First-principles data

| crystal | symmetry | case | functional | result |
|---|---|---|---|---|
| AlRh$_2$Ca$_2$ | Immm, orthorhombic | - | r2SCAN | a-axis resistivity at 300 K 8.3 μΩ cm; b-axis resistivity at 300 K 14 μΩ cm; c-axis resistivity at 300 K 22 μΩ cm |
| TaCu$_3$TeSe$_2$S | Cm, monoclinic | at 300 K | r2SCAN | κ$_{lat}$ (a axis) 4.4 W/mK; lattice thermal conductivity along [010] 4.5 W/mK; κ$_{ph}$ ∥ c 4.3 W/mK |